{"formula": "tetragonal ThGa2", "sg": "I4_1/amd", "case": "(112) face", "xc": "r2SCAN+rVV10", "surface formation energy [J m-2]": 1.43}
{"formula": "B2 RhIn", "case": "(221) face", "xc": "r2SCAN", "surface formation energy [J m-2]": 1.45}
{"formula": "hexagonal Y5AgSn3", "sg": "P6_3/mcm", "case": "(10-10) face", "xc": "r2SCAN", "surface formation energy [J m-2]": 0.97}
{"formula": "La3Tl5", "sg": "Cmcm", "case": "(001) surface", "xc": "r2SCAN", "surface formation energy [J m-2]": 0.84}